First-principles data

With DFT-HSE06, we obtain for bismuth replacing barium ($\mathrm{Bi_{Ba}}$) in rhombohedral BaTiO$_3$ a distance from the Bi atom to its nearest neighbour, O (charge +1) of 2.24 Å, a displacement of the Bi atom from the lattice site (charge +1) of 0.60 Å, a distance from the Bi atom to its nearest neighbour, O (charge 0) of 2.24 Å and a displacement of the Bi atom from the lattice site (charge 0) of 0.61 Å.